MnCrAl2O4Cl4 [Fmm2] by rVV10 → E_form -2.09 eV per atom
ZrTiSi2 [Pmn2_1, orthorhombic] by PBEsol (remark: doubtful: it includes the strain energy of another functional's geometry) → E_form -0.93 eV per atom
NiCoS2 [P-3m1, trigonal] by LDA (remark: doubtful: it includes the strain energy of another functional's geometry) → E_form -0.52 eV per atom
Mo2SeTe3 [Pmm2, orthorhombic] by rev-vdW-DF2 → E_form -0.35 eV per atom
Pt2Si3 [P6_3/mmc, hexagonal] by PET-OMat-S (machine-learned potential) → E_form -0.54 eV per atom
SnSiO4 [I41/a] by SevenNet-0+D3(BJ) (machine-learned potential) → E_form -2.18 eV per atom
Hf3ZrSi4Se2S2 [I4mm] by PBEsol → E_form -1.18 eV per atom
IrPtPd2Si4 [Pm, monoclinic] by PET-MAD-S 1.6 (machine-learned potential) → E_form -0.65 eV per atom